DFT results

DFT-HSE06 predicts that PtLaAs (space group I41md) has a density of states within about 0.2 eV of the Fermi energy of 0.274 states/eV per atom.

DFT-r2SCAN gives Sr4Cu4SbAs3 (space group I4mm) a ΔE_f of -0.8 eV per atom.